formula & symmetry & case & theory & result \\
\hline
Mo (molybdenum) & P6₃/mmc, no. 194 & - & MS2 & density of states at the Fermi level 1.200 states/eV per atom; mean Fermi velocity 5.489 10⁵ m/s; energy relative to the bcc structure 480.1 meV/atom \\
WMoCo6 & P-6m2 & - & SevenNet-0 (machine-learned potential) & lowest optical phonon at the zone centre (negative if imaginary) 87.44 cm⁻¹ \\
ordered HfGe₀.₅Sn₀.₅ & P3m1, no. 156 & - & PBE & volume 24.0 Å³ per atom \\
GeSi₂O₆ & C222, no. 21 & uniaxial ε_[001] = +3%, ε⊥ = 0 & PBEsol & calculated smallest direct gap 4.100 eV \\